Computed values

DFT-r2SCAN run on Cu2O [Pn-3m], Na on Cu's site next to Zn on Cu's site, charge -1 finished: average Bader charge of 2 Cu atoms 3.2 Å from the defect center = 0.51 e, average Bader charge of 2 Cu atoms 3.5 Å from the defect center = 0.52 e, Bader charge on a single Cu atom at 3.9 Å from the defect centre = 0.51 e, Bader charge on a single O atom at 4.3 Å from the defect centre = -1.09 e, Bader charge on a single O atom at 4.4 Å from the defect centre = -1.09 e
DFT-r2SCAN run on monoclinic HfO2 [P21/c], Lu on Hf's site next to interstitial Cu, charge +2, atom: Cu with 4 O at 1.82 to 1.84 Å and 2 Hf at 2.57 to 2.58 Å, part of the defect finished: net Bader charge on Cu in the ground state = 1.13 e
r²SCAN on r²SCAN+rVV10 geometries run on clean Cu(110), surface Cu atom (bonded to 7 Cu, and to N of the adsorbate; 0.1 Å above the adsorbate-free surface's top heavy atom; one of 2 alike) beside the adsorbed product of the step NH3 → NH2* + H* (NH3 dissociates at a bond to H), surface concentration Γ = 0.93 nm⁻² (remark: the product may have lower forms) finished: Cu Bader charge (ground state) = 0.23 e, net Bader charge of the core-ionized copper atom, core-hole charge included = 0.71 e